First-principles data

Calculations on a freestanding (-111)-oriented monoclinic ZrO2 (P21/c) thin film with a thickness of 6 cation layers (bare, doped with 1 N for O and 1 F for O per 44 Å² cell, dopants in the middle layers) with PBEsol on r²SCAN+rVV10 geometries (remark: not checked against measurements) yield a N incorporation energy from HF and NH3 with H2O formed of 1.526 eV per N and an unsigned change in vacuum-level step relative to the undoped film of 0.10 eV.
Calculations on a freestanding (-111)-oriented monoclinic Hf0.5Zr0.5O2 (P21/c) thin film with a thickness of 6 cation layers (Hf and Zr in alternate planes, with 2 H2O taken up on each face, doped with 2 N for O and 1 O vacancy per 44 Å² cell, dopants in the middle layers) with PBEsol on r²SCAN+rVV10 geometries (remark: not checked against measurements) yield a N solution energy E_sol (NH3 as source, H2O as by-product) of 2.923 eV per N.
With one-shot HSE06 on r²SCAN+rVV10 orbitals and geometries, we obtain for a freestanding (010)-oriented HfO2 thin film 6 cation layers thick, cut from the ferroelectric orthorhombic Pca2_1 phase (polar axis c, 2×1 cell, bare, doped with 2 N for O and 1 O vacancy per 53 Å² cell, dopants in the middle layers) (remark: not checked against measurements; the doped film is only metastable; includes a rearrangement of a face) a N solution energy E_sol (NH3 as source, H2O as by-product) of 2.568 eV per N.